Within MACE-MPA-0 (machine-learned potential), ScZr3Al12 (P4mm) is found to have a lowest zone-centre optic mode frequency (negative when imaginary) of 76.73 cm⁻¹.
ScAgTi2O6 (I-42m) was studied in MACE-MPA-0+D3(BJ) (machine-learned potential), where its volume per atom equals 10.8 Å³ per atom.
Within r2SCAN meta-GGA, RbKNb2O6 (P4/mmm) (+0.8% uniaxial strain along [001]) is found to have a calculated direct band gap of 1.933 eV.
Within GGA-PBEsol, Ti3VO6 (R3) (+2.25% uniaxial strain along [11-20], other dimensions held) (remark: doubtful: the average over energy may be far from the value at the Fermi level itself, and can even change the other way) is found to have a spin polarization ratio near the Fermi energy of -44.55 %.